First-principles data

## Sc2Se2Te (R3m)
HSE06 hybrid DFT results
computed Eg^dir: 1.927 eV